AM05 predicts that Al2 Ga1 N4 Sc1 [R3m] has a mean electron mass of 1.91 electron masses.
r2SCAN meta-GGA gives Cu2 In2 S1 Se2 Te1 [C2] (remark: doubtful: the gap is so narrow that the bands may be inverted) a mean electron mass of 0.05 electron masses.
HSE06 hybrid DFT predicts that Pb5 Sn1 Te6 [C2/m] (remark: doubtful) has a mean electron mass of 0.14 electron masses.
r2SCAN meta-GGA gives K1 Sc1 Te2 [P-42₁m] a mean electron mass of 0.59 electron masses.
SCAN+rVV10 gives Cd1 Se1 Te2 Zn2 [P2] a mean electron mass of 0.07 electron masses.
mBEEF predicts that sodium tin trichloride [R3c] has a mean electron mass of 1.14 electron masses.
HSE06 hybrid DFT predicts that In1 Lu1 S2 [P6₃/mmc] has a mean electron mass of 0.36 electron masses.
r2SCAN+rVV10 predicts that Ca2Sb2O7 [P-1] has a mean electron mass of 0.42 electron masses.
vdW-DF3-opt1 gives In1 La2 Sb1 Te6 [Cm] (remark: doubtful) a mean electron mass of 0.44 electron masses.
HSE06 hybrid DFT predicts that Ni1 O6 S1 Sr1 [P312] has a mean electron mass of 2.86 electron masses.
r2SCAN meta-GGA gives Cs1 Na1 S2 [Imm2] a mean electron mass of 0.67 electron masses.
HSEsol predicts that K2 Li1 Sb1 [R3m] has a mean electron mass of 0.18 electron masses.